| crystal | space group | case | method | remark | γ_surf [J m⁻²] |
|---|---|---|---|---|---|
| SrMgSn | Pnma | (112) surface | r²SCAN | - | 0.74 |
| tetragonal Nb4NiGe(110) | P4/mcc | non-spin-polarized | r²SCAN | - | 2.66 |
| monoclinic La3In5O12(121) | Pm | - | r²SCAN | - | 1.22 |
| monoclinic Zr2Ti2N3(101) | C2/m | - | r²SCAN | - | 1.90 |
| cubic Nb2Ru6B(331) | Fm-3m | - | r²SCAN | - | 2.96 |
| orthorhombic Sc2Zr2Co2In5(100) | Pbam | - | r²SCAN | - | 0.82 |
| β-vanadium oxysulfate(011) | Pnma | - | r2SCAN+rVV10 | - | 0.74 |
| monoclinic Sr2CaReO6(011) | P21/c | - | r²SCAN | perhaps lowered by a distortion | 1.14 |
| CaGeO3 wollastonite | P-1 | (001) surface | r²SCAN | perhaps lowered by a distortion | 0.70 |
| L12 Cu3Al(100) | Pm-3m | - | r²SCAN | - | 1.77 |
| hexagonal Ti4AlC3(10-10) | P63/mmc | - | r²SCAN | - | 2.15 |
| ZnTiF6 | R-3 | (01-12) surface | r2SCAN+U+rVV10 | - | 0.46 |